Calculated properties

| crystal | space group | method | result |
|---|---|---|---|
| copper | - | rev-vdW-DF2 | density of states within about 0.2 eV of the Fermi level 0.297 states/eV per atom; mean Fermi velocity 11.01 10⁵ m/s |
| ordered NbS1.5Se0.5 | P3m1, No. 156 | r2SCAN+rVV10 | density of states within about 0.2 eV of the Fermi level 0.851 states/eV per atom |